Calculated properties

[r2SCAN+rVV10] Sc3Te2S2 in C2/m: V/N = 23.5 A^3/atom
[hybrid DFT (HSE06)] Cu3AuGa4Te8 in P1, #1: calculated bandgap energy = 1.13 eV
[r2SCAN+U, at the ground state's structure] Sr2CaF6 in Immm: predicted position of the Eu(II) 5d state below the host CB edge = 0.40 eV
[DFT (r2SCAN)] Fe5Ga3Ge2(110) surface in Cmcm, #63: WF = 4.60 eV
[r2SCAN+rVV10] NaSbBr4(011) surface in P2/c, #13: specific surface energy = 0.14 J/m2
[DFT (r2SCAN)] Be2SnSiP4 in I-4: formation energy per atom = -0.36 eV/atom
[r2SCAN+U] Ca12Fe8HfZr7Si4O48 in P-1, #2: modulus of rigidity = 65 GPa, Young's modulus = 167 GPa
[DFT (r2SCAN)] Sc2Ir5BeB2 in P4/mbm, #127: compression modulus = 250 GPa
[DFT (r2SCAN)] Hf4NiRh in F-43m: formation energy per atom = -0.50 eV/atom
[DFT (r2SCAN)] Mg2CdTe3(010) surface in Cc, #9 (remark: on (010), next to Cd and Te): kinetic barrier to dissociation of surface-bound H2 with the r2SCAN meta-GGA = 1.49 eV, dissociative adsorption barrier of gas-phase H2 (r2SCAN) = 1.399 eV, r2SCAN energy of H2 fragments coadsorbed on neighboring sites = 1.29 eV, H2 dissociation TS energy (r2SCAN) = 1.40 eV
[r2SCAN+rVV10] SnSi4Te4Se(10-17) surface in R3m, #160: specific surface energy = 0.42 J/m2
[GW (G₀W₀@r2SCAN)] AcAlO3 in Pm-3m, #221, start: r²SCAN: calculated bandgap energy = 6.24 eV